Simulation summary

formula, symmetry, case, observed, method, remark, result
Sn2GePb, Pmm2, -, -, PET-MAD-S 1.6 (machine-learned potential), -, volume 33.9 Å3/atom
WMo3S8, Pmm2, +3% biaxial strain in the (010) plane, -, optB86b-vdW, -, m_e* 0.59 mₑ
NiMn3, Pm-3m, -, -, PBE, not the ground state; doubtful, magnetic moment 0.28 Bohr magnetons per atom
TiTaC2, R-3m, lattice parameters set to WTiC2 values, -, PBE, -, nearest-neighbor distance averaged over all atoms 2.167 Å; avg. NN distance at the Ta site (6 neighbors) 2.191 Å
2H-silicon, -, -, "Si (Fd-3m): shear modulus = 66.2 GPa, Young's modulus = 169 GPa (along cantilever length)", PBEsol, -, Voigt–Reuss–Hill shear modulus 59.84 GPa; Young's modulus E in the Hill approximation 148.0 GPa; elastic stiffness c11 184.1 GPa; elastic stiffness c12 55.54 GPa; elastic stiffness c13 38.76 GPa
LaTaO4, P21/c, -, -, SevenNet-l3i5 (machine-learned potential), -, formation energy from the elements -3.16 eV per atom
ordered Al0.5In0.5CuO2, P-3m1, -, -, MACE-MPA-0 (machine-learned potential), without LO-TO splitting, maximum zone-center phonon frequency (no LO-TO splitting) 711 cm⁻¹
Ca2As, Fm-3m, -, -, PBE+D3, -, volume 27.9 Å3/atom